formula & space group & system & functional & result \\
\hline
rhombohedral ordered Mg$_{0.5}$Zn$_{0.5}$Se & R$\bar{3}$m & -3.6% (10$\bar{1}$0) biaxial strain & r2SCAN & ΔE vs. the undeformed cell 24.49 meV/atom; average of the two in-plane principal stresses (tension taken as positive) -5.941 GPa \\
orthorhombic GaTaO$_4$ & Cmmm & +3% uniaxial deformation along [010] & optB88-vdW & ΔE vs. the undeformed cell 6.064 meV/atom; uniaxial stress (+ tensile, − compressive) 5.825 GPa \\
rhombohedral ordered Sc$_{0.5}$In$_{0.25}$Ga$_{0.25}$N & R3m & +1.6% uniaxial deformation along [0001] & r2SCAN & ΔE vs. the undeformed cell 3.350 meV/atom; uniaxial stress (+ tensile, − compressive) 6.253 GPa \\
SrSnF6 & P312 & +5.4% shear strain between [11-20] and [1-100] & r²SCAN+D3(BJ)-ATM & ΔE vs. the undeformed cell 0.863 meV/atom; shearing stress (τ) 0.311 GPa \\
orthorhombic ordered Ga$_{0.8}$Al$_{0.2}$P$_{0.8}$Sb$_{0.2}$ & Imm2 & -2% (001) biaxial strain & r2SCAN & ΔE vs. the undeformed cell 7.639 meV/atom; average of the two in-plane principal stresses (tension taken as positive) -2.873 GPa \\
WSTe & R3m & +2% biaxial strain in the (0001) plane, other dimensions held & r²SCAN+D3(BJ) & ΔE vs. the undeformed cell 11.68 meV/atom; average of the two in-plane principal stresses (tension taken as positive) 4.164 GPa \\
scheelite-type YVO4 & I41/a & +2% uniaxial strain along [001], other dimensions held & LDA & ΔE vs. the undeformed cell 3.286 meV/atom; uniaxial stress (+ tensile, − compressive) 4.553 GPa \\
MnP-type WP & Pnma & +2% uniaxial strain along [100] & MACE-MPA-0 (machine-learned potential) & ΔE vs. the undeformed cell 4.860 meV/atom; uniaxial stress (+ tensile, − compressive) 5.392 GPa \\